Simulation summary

gas-phase dissociative electron attachment e⁻ + BF3(NHMe2) → BF2(NHMe2) + F⁻ | B2GP-PLYP-D3(BJ)//ωB97X-D3(BJ) (remark: not checked against measurements) | thermochemical threshold energy at 0 K 3.98 eV
gas-phase dissociative ionization e⁻ + SiF4(NMe3) → SiF3(NMe3) + F⁺ + 2 e⁻ | PBE0-D3(BJ)//ωB97X-D3(BJ) (remark: not checked against measurements) | thermochemical threshold energy at 0 K 23.91 eV
gas-phase ion-pair formation e⁻ + Hf(NMe2)(OH)3 → Hf(NMe2)(OH)2⁺ + OH⁻ + e⁻ | r2SCAN-D4//ωB97X-D3(BJ) (remark: not checked against measurements) | thermochemical threshold energy at 0 K 9.87 eV
dissociation of an isolated CrO2F2 molecule into CrOF2 and O⁻ upon capture of a free electron | B2GP-PLYP-D3(BJ)//ωB97X-D3(BJ) (remark: not checked against measurements; the double hybrid and the other functionals disagree; spin-contaminated) | thermochemical threshold energy at 0 K 4.67 eV
the gas-phase dissociative ionization e⁻ + TiMeF3 → TiMeF2 + F⁺ + 2 e⁻ | ωB97M-V//ωB97X-D3(BJ) (remark: not checked against measurements) | thermochemical threshold energy at 0 K 23.33 eV
gas-phase dissociative ionization e⁻ + phenol → OPh + H⁺ + 2 e⁻ | r2SCAN-D4//ωB97X-D3(BJ) | thermochemical threshold energy at 0 K 17.10 eV
gas-phase dissociative ionization e⁻ + SnF4(OMe2) → SnF3(OMe2)⁺ + F + 2 e⁻ | PBE0-D3(BJ)//ωB97X-D3(BJ) (remark: not checked against measurements) | thermochemical threshold energy at 0 K 12.32 eV
electron ionization of gaseous GaH3(OH2) with neutral loss of GaH3 to leave H2O⁺ and 2 free electrons | r2SCAN-D4//ωB97X-D3(BJ) (remark: not checked against measurements) | thermochemical threshold energy at 0 K 12.87 eV
reaction ZrH3(SH)(g) + e⁻ → ZrH3(g) + SH⁻(g) | CCSD(T)//ωB97X-D3(BJ) (remark: not checked against measurements) | thermochemical threshold energy at 0 K 1.81 eV
gas-phase dissociative ionization e⁻ + Ir(C5Me5)(C2H4) → Ir(C2H4)⁺ + C5Me5 + 2 e⁻ | PBE0-D3(BJ)//ωB97X-D3(BJ) (remark: not checked against measurements) | thermochemical threshold energy at 0 K 11.52 eV
gas-phase dissociative ionization e⁻ + SnH2(OMe) → SnH2⁺ (as loosely held pieces) + OCH3 + 2 e⁻ | CCSD(T)//ωB97X-D3(BJ) (remark: not checked against measurements) | thermochemical threshold energy at 0 K 9.95 eV
gas-phase dissociative electron attachment e⁻ + GaH3(NHMe2) → GaH2(NHMe2) + H⁻ | ωB97M-V//ωB97X-D3(BJ) (remark: not checked against measurements) | thermochemical threshold energy at 0 K 2.80 eV
gas-phase dissociative electron attachment e⁻ + MoOCl(OMe) → MoO(OMe) + Cl⁻ | PBE0-D3(BJ)//ωB97X-D3(BJ) (remark: not checked against measurements) | thermochemical threshold energy at 0 K 0.77 eV
gas-phase electron-impact dissociative ionization e + (SiH3)2O → SiH2(OSiH3)⁺ + H + 2e | r2SCAN-D4//ωB97X-D3(BJ) (remark: not checked against measurements) | thermochemical threshold energy at 0 K 11.01 eV
the gas-phase dissociative electron attachment e⁻ + TaCl4(NH2) → TaCl4 + NH2⁻ | r2SCAN-D4//ωB97X-D3(BJ) (remark: not checked against measurements) | thermochemical threshold energy at 0 K 3.07 eV
gas-phase dissociative electron attachment e⁻ + SiMe3(iBu) → SiMe2(iBu)⁻ + CH3 | r2SCAN-D4//ωB97X-D3(BJ) (remark: not checked against measurements) | thermochemical threshold energy at 0 K 2.79 eV
the gas-phase dissociative electron attachment e⁻ + ScCl2(OEt) → ScCl2 + OEt⁻ | CCSD(T)//ωB97X-D3(BJ) (remark: not checked against measurements) | thermochemical threshold energy at 0 K 3.87 eV
gas-phase electron-impact dissociative ionization GeClI3 + e⁻ → I⁺ + GeClI2 + 2e⁻ | B2GP-PLYP-D3(BJ)//ωB97X-D3(BJ) (remark: not checked against measurements) | thermochemical threshold energy at 0 K 12.66 eV
gas-phase dissociative ionization e⁻ + Ta(NMe2)2 → Ta(NMe2) + NMe2⁺ + 2 e⁻ | ωB97M-V//ωB97X-D3(BJ) (remark: not checked against measurements; a ground state's spin is unsure; the ion is taken intact, though it has a lower isomer) | thermochemical threshold energy at 0 K 12.70 eV
the gas-phase ion-pair formation e⁻ + YH(vinyl)2 → Y(vinyl)2⁺ + H⁻ + e⁻ | CCSD(T)//ωB97X-D3(BJ) (remark: not checked against measurements) | thermochemical threshold energy at 0 K 7.77 eV
gas-phase electron-impact dissociative ionization e + RuF3Cl → RuF2Cl⁺ + F + 2e | CCSD(T)//ωB97X-D3(BJ) (remark: not checked against measurements; some of this molecule's thresholds have a large triples correction; a ground state's spin is unsure) | thermochemical threshold energy at 0 K 13.44 eV
ion-pair process e⁻ + C3F8 → [C2F5]⁻ + [CF3]⁺ + e⁻ (gas phase), parent molecule: octafluoropropane | B2GP-PLYP-D3(BJ)//ωB97X-D3(BJ) (remark: not checked against measurements) | thermochemical threshold energy at 0 K 11.08 eV
the gas-phase dissociative ionization e⁻ + BiBr2 → BiBr + Br⁺ + 2 e⁻ | CCSD(T)//ωB97X-D3(BJ) (remark: not checked against measurements) | thermochemical threshold energy at 0 K 13.83 eV
CF3CH2⁻ formation through loss of neutral CF3 in DEA to gaseous CF3CH2CF3, parent molecule: 1,1,1,3,3,3-hexafluoropropane | r2SCAN-D4//ωB97X-D3(BJ) (remark: not checked against measurements) | thermochemical threshold energy at 0 K 2.51 eV